Computed values

RuMoWTiO₈ (space group No. 6) | AM05 (remark: doubtful) | largest spin moment on one atom 0.000 μB
BiI3, sheet | hybrid DFT (HSE06) | electron affinity 3.91 eV
cinnabar-phase CdTe, +1.5% biaxial strain in the (0001) plane | DFT (r2SCAN) | computed band gap 0.48 eV [observed: unstrained CdTe (F-43m): band gap = 1.45 eV (bulk)]
HfSi₃C₂Ge₂ (space group No. 156), at 4 GPa | DFT-PBE | volume 14.6 Å³ per atom